r2SCAN+D3(BJ) predicts that a two-dimensional (2D) nanosheet of Sb3In2GaSe6Te3 (remark: doubtful) has an IP of 4.69 eV.
DFT-PBEsol gives a two-dimensional (2D) nanosheet of In3Al2GaSe6 (under an in-plane biaxial strain of +1.5%) (remark: doubtful) an IP of 6.14 eV.
PBE+D3(BJ) predicts that a two-dimensional (2D) nanosheet of Tl2Ga2SSe3 (remark: doubtful) has an IP of 6.31 eV.
DFT-HSE06 gives a sheet of HfTiS4 (+2% biaxial strain in its plane) an IP of 6.81 eV.
DFT-PBEsol gives a sheet of Tl4O3 (+1% biaxial strain in its plane) an IP of 4.66 eV.
TPSS gives a two-dimensional (2D) nanosheet of SiPH6F (remark: doubtful) an IP of 7.15 eV.
HSE06@PBE gives a sheet of Hf3S4Se2 (+1.5% biaxial strain in its plane) an IP of 6.58 eV.
rev-vdW-DF2 gives a two-dimensional (2D) nanosheet of SnSe an IP of 4.27 eV.
DFT (LDA) predicts that a two-dimensional (2D) nanosheet of Zr2SnPtS8 (fixed Zr2SnPtSe8 cell) has an IP of 6.64 eV.
optB88-vdW predicts that a two-dimensional (2D) nanosheet of ZrNBr has an IP of 6.55 eV.
rSCAN gives a two-dimensional (2D) nanosheet of CdSeMoO6 (under an in-plane biaxial strain of -1.5%) an IP of 8.95 eV.
DFT-r2SCAN gives a sheet of GePH6F (remark: doubtful) an IP of 7.22 eV.
DFT-PBEsol predicts that a two-dimensional (2D) nanosheet of Zr3Cl4F2 (uniaxial ΔL/L_0 = -1.5% along the in-plane direction orthogonal to a shortest lattice vector) has an IP of 4.03 eV.
DFT (LDA) predicts that a two-dimensional (2D) nanosheet of Al2SeS has an IP of 6.10 eV.
PBE+D3(BJ) predicts that a sheet of Sb8Se6Te5S (+3% biaxial strain in its plane) (remark: doubtful) has an IP of 4.64 eV.
DFT-r2SCAN predicts that a sheet of CuInP2Se6 (+2% uniaxial strain along a shortest lattice vector) has an IP of 5.17 eV.
r2SCAN+D3(BJ) predicts that a two-dimensional (2D) nanosheet of AgBr (fixed AgI cell) has an IP of 6.61 eV.
DFT-PBEsol predicts that a two-dimensional (2D) nanosheet of PbSe (under an in-plane biaxial strain of +4.8%) has an IP of 4.92 eV.
DFT-PBEsol gives a two-dimensional (2D) nanosheet of Sb2Te2Se an IP of 5.00 eV.
r2SCAN+rVV10 predicts that a two-dimensional (2D) nanosheet of ZrS2 has an IP of 6.81 eV.
DFT-PBEsol gives a two-dimensional (2D) nanosheet of WSeTe an IP of 4.85 eV.
DFT-PBEsol gives a two-dimensional (2D) nanosheet of GeTe (under an in-plane biaxial strain of -3%) an IP of 3.61 eV.
DFT-PBEsol gives a two-dimensional (2D) nanosheet of BiSbI6 (under an in-plane biaxial strain of -0.8%) an IP of 6.19 eV.
DFT-PBE predicts that a two-dimensional (2D) nanosheet of GeSnSe4 has an IP of 5.53 eV.
DFT-PBEsol predicts that a sheet of GaSe (+1% biaxial strain in its plane) has an IP of 5.81 eV.
DFT-r2SCAN predicts that a two-dimensional (2D) nanosheet of SnSSe (remark: doubtful) has an IP of 6.69 eV.
DFT-PBE predicts that a sheet of WS2 (-0.8% biaxial strain in its plane) has an IP of 5.68 eV.
MS2 gives a two-dimensional (2D) nanosheet of InGaS2 (remark: doubtful) an IP of 6.37 eV.
HSE06@PBE gives a two-dimensional (2D) nanosheet of SnSb2S2Te2 (under an in-plane biaxial strain of -0.5%) (remark: doubtful) an IP of 4.60 eV.
DFT-PBE predicts that a two-dimensional (2D) nanosheet of ZrSSe (remark: doubtful) has an IP of 6.58 eV.
DFT-PBE predicts that a two-dimensional (2D) nanosheet of VS2 (fixed WS2 cell) has an IP of 6.05 eV.
DFT-PBE gives a two-dimensional (2D) nanosheet of TiO2 an IP of 8.32 eV.